With DD-PBE0 on HSE06 geometries, we obtain for lanthanum substituting for hafnium in ferroelectric orthorhombic hafnium oxide (charge 0, spin 1/2, about C1 symmetry, nucleus: Hf with 7 O at 2.02 to 2.25 Å, 2.1 Å from the atom with the most spin, mean of 2 alike) (remark: a lower, rearranged state exists; the electron may be partly the host's own) a net spin on the atom (in its Voronoi cell) of -0.011 electrons. With r2SCAN on HSE06 geometries, we obtain for a defect pair of boron substituting for carbon and boron substituting for carbon in 3C-silicon carbide in No. 216 (3C polytype, charge -1, spin 1/2, about C2v symmetry, nucleus: C with 4 Si at 1.87 to 1.90 Å, 3.11 Å from the atom with the most spin, mean of 4 alike) a net spin on the atom (in its Voronoi cell) of 0.009 electrons. Calculations on Se on Si's site next to Te on Si's site in diamond cubic Si in Fd-3m (charge +1, spin 1/2, about C3v symmetry, nucleus: Si with 4 Si at 2.35 to 2.36 Å, 3.68 Å from the atom with the most spin, mean of 6 alike) with DD-PBE0 on HSE06 geometries (remark: probably depends on the cell's size; sensitive to the k-mesh) yield a net spin on the atom (in its Voronoi cell) of 0.011 electrons.